{"compound": "amorphous phase of In-Ga-Zn-O with 4:1:1 cation stoichiometry", "system": "O atom (bonded to 2 In and 1 Ga; 2.39 Å from the defect) at an O vacancy holding two H (charge 0; as two H on metals; the missing O was bonded to 3 In and 1 Ga; nearest metals In at 2.2 Å, In at 2.2 Å, In at 2.2 Å, Ga at 2.3 Å and In at 3.1 Å)", "method": "r2SCAN", "remark": "such values missed their lab check; a learned potential made the glass", "¹⁷O NMR quadrupolar coupling parameter C_Q [MHz]": 4.16, "asymmetry η_Q of the quadrupole coupling tensor": 0.50}
{"compound": "InGaZnO4 quenched into the amorphous state at 270 K ps⁻¹", "system": "O atom (bonded to 2 Ga and 1 Zn; 3.15 Å from the defect) at an O vacancy (charge 0; the missing O was bonded to 1 In and 2 Zn; nearest metals Zn at 1.7 Å, Zn at 1.7 Å, In at 2.5 Å, Ga at 3.6 Å and Zn at 3.6 Å)", "method": "LAK on r2SCAN geometries", "remark": "such values missed their lab check; a learned potential made the glass", "¹⁷O NMR quadrupolar coupling parameter C_Q [MHz]": 4.64}
{"compound": "amorphous In-Ga-Zn oxide (In:Ga:Zn = 5:1:3)", "system": "O atom (bonded to 3 In and 1 Zn at 1.91 to 2.17 Å), defect-free, quenched sample 1", "method": "HSE06 on r2SCAN geometries", "remark": "such values missed their lab check; a learned potential made the glass", "¹⁷O NMR quadrupolar coupling parameter C_Q [MHz]": -2.44}
{"compound": "amorphous oxide of Ga and Zn in the atomic ratio 1:1", "system": "O atom (bonded to 3 Zn at 1.87 to 1.89 Å), undefected host, quenched structure no. 1", "method": "HSE06 on r2SCAN geometries", "remark": "such values missed their lab check; a learned potential made the glass", "¹⁷O NMR quadrupolar coupling parameter C_Q [MHz]": 4.35}
{"compound": "amorphous oxide of Ga and Zn in the atomic ratio 1:5", "system": "O atom (bonded to 1 Ga and 2 Zn at 1.84 to 1.96 Å), undefected host, quenched structure no. 1", "method": "HSE06 on r2SCAN geometries", "remark": "such values missed their lab check; a learned potential made the glass; the sign means little, as η is near 1", "¹⁷O NMR quadrupolar coupling parameter C_Q [MHz]": -4.13}
{"compound": "a-In2O3", "system": "O atom (neighbours In at 2.06 Å (which has 4 O), In at 2.21 Å (4 O), In at 2.24 Å (5 O); 2.84 Å from the defect) at an O vacancy (charge 0; the missing O was bonded to 3 In; nearest metals In at 1.7 Å, In at 2.0 Å, In at 2.6 Å, In at 3.8 Å and In at 3.8 Å)", "method": "HSE06 on r2SCAN geometries", "remark": "such values missed their lab check; a learned potential made the glass; it may ionize in a larger cell", "¹⁷O NMR quadrupolar coupling parameter C_Q [MHz]": 5.54, "asymmetry η_Q of the quadrupole coupling tensor": 0.26}
{"compound": "amorphous phase of In-Ga-Zn-O with 10:1:1 cation stoichiometry", "system": "O atom (neighbours In at 2.11 Å (which has 4 O), In at 2.19 Å (6 O), In at 2.20 Å (5 O); 3.16 Å from the defect) at an O vacancy holding one H (charge -1; as H on metal; the missing O was bonded to 3 In; nearest metals In at 2.1 Å, In at 2.2 Å, In at 2.4 Å, Ga at 2.9 Å and In at 3.5 Å)", "method": "HSE06 on r2SCAN geometries", "remark": "such values missed their lab check; a learned potential made the glass; it may ionize in a larger cell; metals trap two of the electrons, and in HSE06 such forms are almost never as stable as charge +1; includes a lasting rearrangement of the glass", "¹⁷O NMR quadrupolar coupling parameter C_Q [MHz]": 3.80, "asymmetry η_Q of the quadrupole coupling tensor": 0.20}
{"compound": "amorphous oxide of In and Zn in the atomic ratio 1:1", "system": "O atom (bonded to 1 In and 3 Zn; 2.96 Å from the defect) at an O vacancy holding one H (charge -1; as H on metal; the missing O was bonded to 1 In and 3 Zn; nearest metals Zn at 1.8 Å, Zn at 2.1 Å, In at 2.2 Å, Zn at 2.4 Å and Zn at 3.3 Å)", "method": "r2SCAN", "remark": "such values missed their lab check; a learned potential made the glass; it may ionize in a larger cell; metals trap two of the electrons, and in HSE06 such forms are almost never as stable as charge +1", "¹⁷O NMR quadrupolar coupling parameter C_Q [MHz]": 3.05, "asymmetry η_Q of the quadrupole coupling tensor": 0.79}
{"compound": "amorphous In-Ga-Zn oxide (In:Ga:Zn = 2:3:1)", "system": "O atom (bonded to 4 In; 3.19 Å from the defect) at interstitial H (charge -1; as a hydroxyl; nearest metals Ga at 2.3 Å, Ga at 2.4 Å, Ga at 2.5 Å, In at 2.5 Å and In at 2.8 Å)", "method": "r2SCAN", "remark": "such values missed their lab check; a learned potential made the glass; it may ionize in a larger cell; metals trap two of the electrons, and in HSE06 such forms are almost never as stable as charge +1; the sign means little, as η is near 1", "¹⁷O NMR quadrupolar coupling parameter C_Q [MHz]": 1.99, "asymmetry η_Q of the quadrupole coupling tensor": 0.96}
{"compound": "amorphous oxide of In and Ga in the atomic ratio 2:1", "system": "O atom (bonded to 2 In and 1 Ga; 3.78 Å from the defect) at an O vacancy (charge 0; the missing O was bonded to 2 In and 1 Ga; nearest metals In at 1.5 Å, In at 1.8 Å, Ga at 1.9 Å, Ga at 3.5 Å and In at 3.6 Å)", "method": "LAK on r2SCAN geometries", "remark": "such values missed their lab check; a learned potential made the glass", "¹⁷O NMR quadrupolar coupling parameter C_Q [MHz]": 5.26}
{"compound": "amorphous phase of In-Ga-Zn-O with 1:3:2 cation stoichiometry", "system": "O atom (bonded to 2 Ga and 1 Zn; 2.80 Å from the defect) at an O vacancy holding one H (charge +1; as H on metal; the missing O was bonded to 1 In and 3 Ga; nearest metals Ga at 1.6 Å, Ga at 2.3 Å, In at 2.4 Å, Ga at 2.5 Å and Ga at 3.1 Å)", "method": "LAK on r2SCAN geometries", "remark": "such values missed their lab check; a learned potential made the glass", "¹⁷O NMR quadrupolar coupling parameter C_Q [MHz]": 4.32}
{"compound": "amorphous phase of In-Ga-Zn-O with 2:1:3 cation stoichiometry", "system": "O atom (bonded to 2 In and 1 Zn at 1.97 to 2.10 Å), undefected host, quenched structure no. 2", "method": "HSE06 on r2SCAN geometries", "remark": "such values missed their lab check; a learned potential made the glass", "¹⁷O NMR quadrupolar coupling parameter C_Q [MHz]": -4.63}
{"compound": "amorphous Ga2O3", "system": "O atom (bonded to 4 Ga; 2.66 Å from the defect) at an O vacancy holding two H (charge 0; as two H on metals; the missing O was bonded to 3 Ga; nearest metals Ga at 1.7 Å, Ga at 1.9 Å, Ga at 2.1 Å, Ga at 2.9 Å and Ga at 3.2 Å)", "method": "LAK on r2SCAN geometries", "remark": "such values missed their lab check; a learned potential made the glass", "¹⁷O NMR quadrupolar coupling parameter C_Q [MHz]": 3.15}
{"compound": "amorphous In-Ga-Zn oxide (In:Ga:Zn = 3:1:2)", "system": "O atom (bonded to 3 In and 1 Zn; 3.92 Å from the defect) at interstitial H (charge +1; as a hydroxyl; nearest metals Zn at 2.4 Å, In at 2.5 Å, In at 2.7 Å, Ga at 3.0 Å and In at 3.0 Å)", "method": "HSE06 on r2SCAN geometries", "remark": "such values missed their lab check; a learned potential made the glass", "¹⁷O NMR quadrupolar coupling parameter C_Q [MHz]": -2.79}
{"compound": "amorphous oxide of In and Zn in the atomic ratio 1:5", "system": "O atom (bonded to 1 In and 3 Zn; 3.90 Å from the defect) at an O vacancy (charge +2; the missing O was bonded to 3 In; nearest metals In at 2.1 Å, In at 2.3 Å, In at 2.9 Å, Zn at 2.9 Å and Zn at 3.1 Å)", "method": "HSE06 on r2SCAN geometries", "remark": "such values missed their lab check; a learned potential made the glass; includes a lasting rearrangement of the glass", "¹⁷O NMR quadrupolar coupling parameter C_Q [MHz]": 2.81}
{"compound": "amorphous phase of In-Ga-Zn-O with 2:1:1 cation stoichiometry", "system": "O atom (bonded to 2 In and 1 Ga at 1.87 to 2.25 Å), undefected host, quenched structure no. 4", "method": "HSE06 on r2SCAN geometries", "remark": "such values missed their lab check; a learned potential made the glass", "¹⁷O NMR quadrupolar coupling parameter C_Q [MHz]": 4.78}